{"formula": "Ba2InAsS5", "sg": "Cmc21", "case": "electrons", "xc": "HSE06+SOC", "thermopower S with 1e+18 carriers/cm³ at 600 K [uV/K]": -640, "thermopower S with 1e+19 carriers/cm³ at 600 K [uV/K]": -442, "thermopower S with 1e+20 carriers/cm³ at 600 K [uV/K]": -246, "thermopower S with 1e+21 carriers/cm³ at 600 K [uV/K]": -58}
{"formula": "meyerhofferite (CaB3O3(OH)5·H2O)", "xc": "HSE06 hybrid DFT", "high-frequency dielectric constant": 2.38, "n": 1.54, "linear birefringence": 0.058, "sub-bandgap reflectance": 0.046, "clamped-ion polarisability [Å³ per formula unit]": 12.6, "expt.": "refractive index 1.535 (meyerhofferite, single tabulated value)"}